DFT results

cyclo[CCHCHCHCH]_ads → cyclo[CCCHCHCH]_ads + H_ads at the rhodium (211) surface; optB88-vdW//rev-vdW-DF2 (remark: the same calculation in rev-vdW-DF2 missed its lab check); energy barrier for the surface reaction from the adsorbed initial state 0.90 eV
the reaction Al(C2H5)2(Cp)* → Al(C2H5)2* + (Cp)* on Al-terminated Al3Ti(110); RPBE//rev-vdW-DF2 (remark: the barrier may be far too high, as the path may not begin at the reactant's lowest pose; DFT didn't follow the whole path; the reactant is unbound in this method, so this means little); energy barrier for the surface reaction from the adsorbed initial state 0.32 eV
reaction CH3C(CH2)CH2* → tmm* + H* on Si-terminated tetragonal MoSi2(112), tmm: trimethylenemethane; optB88-vdW//rev-vdW-DF2 (remark: the same calculation in rev-vdW-DF2 missed its lab check); energy barrier for the surface reaction from the adsorbed initial state 0.85 eV
1,3-CHD* → cyclo[CH2CHCHCHCHCH]* + H* on the Ir(111) surface, chd: 1,3-cyclohexadiene; optB88-vdW//rev-vdW-DF2 (remark: the same calculation in rev-vdW-DF2 missed its lab check); energy barrier for the surface reaction from the adsorbed initial state 0.53 eV; transition-state energy referenced to the vapor-phase reactant -1.85 eV
Me-amd loss from adsorbed Al(Me-amd)(CH3)2, giving Al(CH3)2* + Me-amd*, on Al/Rh-terminated RhAl(110), Me-amd: N,N'-dimethylacetamidinate; r2SCAN+rVV10//rev-vdW-DF2 (remark: the same calculation in rev-vdW-DF2 missed its lab check; only an estimate, as no saddle converged); energy barrier for the surface reaction from the adsorbed initial state 0.11 eV; transition-state energy referenced to the vapor-phase reactant -1.78 eV
fragmentation of adsorbed SiFCH3 into CH3 and SiF adspecies on Si-terminated Mo3Si(110); r2SCAN+rVV10//rev-vdW-DF2 (remark: the same calculation in rev-vdW-DF2 missed its lab check); energy barrier for the surface reaction from the adsorbed initial state 1.05 eV
the reaction CH2C(O)CHC(C)O* → CC(O)CHCO* + CH2* on Co(0001); optB88-vdW//rev-vdW-DF2 (remark: the same calculation in rev-vdW-DF2 missed its lab check); energy barrier for the surface reaction from the adsorbed initial state 1.02 eV
reaction CoCp(CO)2* → Co(CO)2* + (Cp)* on Co/Si-terminated CoSi2(110); rev-vdW-DF2 (remark: this method missed its lab check; it probably has a faster way to split); energy barrier for the surface reaction from the adsorbed initial state 0.33 eV; transition-state energy referenced to the vapor-phase reactant -1.47 eV
Si2(a) → 2 Si(a), Al3Sc(111), Al/Sc termination; RPBE//rev-vdW-DF2 (remark: the saddle has no imaginary mode on a rigid slab; the barrier may be too low, as DFT didn't follow the whole path); energy barrier for the surface reaction from the adsorbed initial state 0.05 eV
reaction Ru(tmm)* → Ru(CH2C(CH)CH2)* + H* on Al-terminated RuAl(100) precovered with 1.9 tmm per nm², 1.07 nm² cell, tmm: trimethylenemethane; optB88-vdW//rev-vdW-DF2 (remark: the same calculation in rev-vdW-DF2 missed its lab check on clean surfaces' barriers; the barrier may be too low, as DFT didn't follow the whole path); energy barrier for the surface reaction from the adsorbed initial state 1.78 eV; ETS(covered) − ETS(clean), both relative to the gas phase -0.07 eV
CH3CH(ads) → CH3C(ads) + H(ads) on the Mo(110) surface; optB88-vdW//rev-vdW-DF2 (remark: the same calculation in rev-vdW-DF2 missed its lab check); energy barrier for the surface reaction from the adsorbed initial state 0.20 eV
reaction Ni(cyclo[CCHCHCHCH])(Cp)* → Ni(Cp)* + cyclo[CCHCHCHCH]* on Ni-terminated δ-Ni2Si(100) (axes b < a < c); optB88-vdW//rev-vdW-DF2 (remark: the same calculation in rev-vdW-DF2 missed its lab check); energy barrier for the surface reaction from the adsorbed initial state 0.59 eV
reaction cyclo[C(CH2CH3)(SiH3)CHCHCHCH]* → cyclo[C(CH2CH3)(SiH2)CHCHCHCH]* + H* on Ni/Si-terminated NiSi(010) (axes b < a < c); rev-vdW-DF2 (remark: this method missed its lab check); energy barrier for the surface reaction from the adsorbed initial state 0.07 eV; transition-state energy referenced to the vapor-phase reactant -2.65 eV
dissociation of adsorbed CHC into C2* and H* on Si-terminated C54 TiSi2(111); rev-vdW-DF2 (remark: this method missed its lab check; the surface itself rearranges); energy barrier for the surface reaction from the adsorbed initial state 1.26 eV
reaction cyclo[C(CH2CH3)(Si)CHCHCHCH]* → (EtCp)* + Si* on Ru/Si-terminated CsCl-type RuSi(110); rev-vdW-DF2 (remark: this method missed its lab check); energy barrier for the surface reaction from the adsorbed initial state 0.62 eV
*AlFI2 → *AlFI + *I on Al3Ta(110) (Al-terminated); RPBE//rev-vdW-DF2; energy barrier for the surface reaction from the adsorbed initial state 0.49 eV; transition-state energy referenced to the vapor-phase reactant -1.24 eV
reaction MoO* → Mo* + O* on Mo/N-terminated β-Mo2N(001); RPBE//rev-vdW-DF2 (remark: the saddle has no imaginary mode on a rigid slab); energy barrier for the surface reaction from the adsorbed initial state 1.20 eV
CH3C(O)CHC(CH2)O* → CH3C(CH)O* + CH2CO* step on Si-terminated RhSi(011), MnP prototype, with b < a < c; r2SCAN+rVV10//rev-vdW-DF2 (remark: the same calculation in rev-vdW-DF2 missed its lab check); energy barrier for the surface reaction from the adsorbed initial state 1.30 eV
Ru(CH2CHCHCH2)(CO)(a) → Ru(CO)(a) + CH2CHCHCH2(a) on the ruthenium (0001) surface; optB88-vdW//rev-vdW-DF2 (remark: the same calculation in rev-vdW-DF2 missed its lab check); energy barrier for the surface reaction from the adsorbed initial state 0.62 eV
splitting of AlH2(N(CH3)3)* into AlH2* and N(CH3)3* on the Al/Ni termination of NiAl(110); r2SCAN+rVV10//rev-vdW-DF2 (remark: the same calculation in rev-vdW-DF2 missed its lab check); energy barrier for the surface reaction from the adsorbed initial state 0.81 eV
IrH(PF3)3* → Ir(PF3)3* + H* on Al/Ir-terminated IrAl(110); RPBE//rev-vdW-DF2; energy barrier for the surface reaction from the adsorbed initial state 0.03 eV
CCCCC* → CCC* + C2* step on the Si-terminated IrSi(011) surface, indexed with b < a < c; optB88-vdW//rev-vdW-DF2 (remark: the same calculation in rev-vdW-DF2 missed its lab check); energy barrier for the surface reaction from the adsorbed initial state 1.47 eV
reaction Ni(EtCp)2* → Ni(cyclo[C(CHCH3)CHCHCHCH])(EtCp)* + H* on Ni(111); RPBE//rev-vdW-DF2 (remark: the reactant is unbound in this method, so this means little); energy barrier for the surface reaction from the adsorbed initial state 0.79 eV
the reaction TiH(NH)* → Ti(NH)* + H* on N/Ti-terminated TiN(100); r2SCAN+rVV10//rev-vdW-DF2 (remark: the same calculation in rev-vdW-DF2 missed its lab check); energy barrier for the surface reaction from the adsorbed initial state 1.62 eV